DFT results

## HfIr3 on InAs(110)
r2SCAN with HSE06 band edges results
remark: this method failed its lab check
n-type Schottky barrier: -0.43 eV
p-type Schottky barrier: 0.68 eV